| Compound | Case | Functional | Remark | Zr-site ECoN | Greatest distance of any Zr atom from its ideal site [Å] | Average In–ligand bond length [Å] | Minimum first-shell bond length R_min of In [Å] | In-site ECoN | Greatest distance of any In atom from its ideal site [Å] |
|---|---|---|---|---|---|---|---|---|---|
| (In, F) co-substituted perovskite SrZrO₃ (1 In on Zr sites and 1 F on O sites per 8 formula units) | lowest arrangement found, stress-free, space group P1 | r2SCAN+rVV10 | not checked against measurements | 6 | 0.12 | 2.139 | 2.104 | 5.9 | 0.09 |